| crystal | symmetry | system | theory | remark | result |
|---|---|---|---|---|---|
| Ca8ZnGa2 | C2/m | - | r2SCAN meta-GGA | - | interband contribution to ε2 at 3 eV 5.4; interband contribution to ε2 at 5 eV 3.2 |
| cesium lead fluoride (Cs₄Pb₃F₁₀) | I4/mmm | - | r2SCAN with spin–orbit coupling | - | r2SCAN band gap with spin-orbit coupling 2.43 eV |
| zirconium telluride (Zr₇Te) | Fm-3m | - | r2SCAN meta-GGA | - | electron occupation of the 4d subshell per zirconium atom 3.2; occupied Zr 4d band centre relative to EF -1.44 eV; electron occupation of the 5s subshell per tellurium atom 1.6; occupied Te 5s band centre relative to EF -12.92 eV; electron occupation of the 5p subshell per tellurium atom 4.2; occupied Te 5p band centre relative to EF -5.02 eV |
| CsKMoF6 | P-31c | - | r2SCAN+U | - | Vzz at the Cs nucleus -0.36 ×10²¹ V/m²; asymmetry parameter of the electric field gradient at Cs 0.00; Cs quadrupolar coupling constant CQ (absolute value) 0.029 MHz; highest Cs NQR frequency 0.006 MHz; Vzz at the K nucleus 1.93 ×10²¹ V/m²; asymmetry parameter of the electric field gradient at K 0.00 |
| LaCuIn₅ intermetallic | P4/mmm | - | r2SCAN meta-GGA | - | average atomic basin volume of lanthanum from Bader analysis 23.1 Å3; average atomic basin volume of copper from Bader analysis 16.8 Å3; average atomic basin volume of indium from Bader analysis 26.3 Å3 |
| fluorosulfonic acid | P2₁2₁2₁ | - | r2SCAN+rVV10 | - | electron effective mass along c 0.59 m₀; electron effective mass along a 0.61 m₀; me*[010] 0.68 m₀ |
| chromium iron phosphide (Cr₃FeP₄) | Pm | - | r2SCAN meta-GGA | metallic, and in good metals electrons carry most of the heat | K/μ 1.13; longitudinal wave velocity 6.80 km/s; shear sound velocity 4.33 km/s; mean acoustic wave velocity 4.76 km/s; Debye temperature θD 602 K; minimum lattice thermal conductivity κ_min 1.6 W m⁻¹ K⁻¹ |
| strontium calcium silicide (SrCaSi) | Pnma | - | r2SCAN meta-GGA | - | a-axis hole effective mass 0.47 m₀; hole mass along the b-axis 0.71 m₀; effective mass of holes in the c direction 4.8 m₀ |
| YBiTe | I4/mmm | - | r2SCAN+rVV10 | - | bulk elastic modulus 63 GPa |
| GdNiSb | F-43m | - | r2SCAN meta-GGA | - | average spin moment ms per Gd site including the moments it induces 7 μ_B |
| CsNiCr2O8 | P-1 | - | r2SCAN+U | - | magnetization 0.062 T |
| ZrTa₂Tc₃ intermetallic | P4/mmm | - | r2SCAN meta-GGA | - | real part of the dielectric function at 633 nm 24; imaginary part of the dielectric function at 633 nm 26 |
| Ti₂Ga₂Al intermetallic | P4/m | - | r2SCAN meta-GGA | - | σ_abs/V for a small spherical nanoparticle in water at λ = 400–700 nm 13 μm²/μm³; σ_abs/V for a small spherical nanoparticle in water at λ = 700–1350 nm 5.3 μm²/μm³ |
| MnAlCm₃S₇ | P6₃ | - | r2SCAN meta-GGA | - | mean atomic volume 21.6 Å³ per atom |
| Mg₂RhPt₅ intermetallic | Pbam | - | r2SCAN meta-GGA | - | average atomic basin volume of magnesium from Bader analysis 4.9 Å3; average atomic basin volume of rhodium from Bader analysis 16.3 Å3; average atomic basin volume of platinum from Bader analysis 18.8 Å3 |
| CaCo2RhSi2 | Imma | - | r2SCAN meta-GGA | - | average atomic basin volume of calcium from Bader analysis 12.6 Å3; average atomic basin volume of cobalt from Bader analysis 14.2 Å3; average atomic basin volume of rhodium from Bader analysis 19.7 Å3; average atomic basin volume of silicon from Bader analysis 12.3 Å3 |
| Cs3Cd2PaO6 | P-3m1 | - | r2SCAN with spin–orbit coupling | - | r2SCAN band gap with spin-orbit coupling 1.90 eV |
| Mo₄Cr₅ intermetallic | I4/mmm | - | r2SCAN meta-GGA | - | density of states at the Fermi energy 0.27 per eV per atom |
| Y₂IrAu intermetallic | Fm-3m | recoil-free γ-ray resonance absorption by gold-197 | r2SCAN meta-GGA | - | electric quadrupole splitting at the gold nucleus 0.00 mm/s |
| Ba₁₀As₄O₃ | I4/mmm | - | r2SCAN+rVV10 | - | nearest-neighbour Ba–O distance 2.62 Å; nearest-neighbour Ba–As distance 3.26 Å |
| niobium ruthenium aluminum boride (Nb₅Ru₁₀AlB₄) | P4/m | - | r2SCAN meta-GGA | - | average atomic basin volume of niobium from Bader analysis 12.7 Å3; average atomic basin volume of ruthenium from Bader analysis 16.2 Å3; average atomic basin volume of aluminum from Bader analysis 5.4 Å3; average atomic basin volume of boron from Bader analysis 7.2 Å3 |
| 1T-vanadium disulfide | - | - | HSE06 hybrid DFT | - | calculated direct band gap 0.83 eV |
| C6H5O7PSSn2 | P-1 | - | r2SCAN with spin–orbit coupling | - | spin-orbit-induced spin splitting in the valence band 0.00 meV; valence-band spin-splitting strength αv 0.00 eV Å; conduction-electron spin splitting 0.00 meV; linear spin-splitting coefficient of the conduction band 0.00 eV Å |
| LaCu4 | I-4m2 | - | r2SCAN meta-GGA | - | bulk elastic modulus 94 GPa |